First-principles data

According to r2SCAN, Co$_3$AlO$_6$ in R3, rhombohedral has a net magnetic moment of 0.00 μB/atom. According to r2SCAN, Ti$_3$Co$_2$Cd in Fd$\bar{3}$m, cubic has a formation energy of -0.04 eV/atom.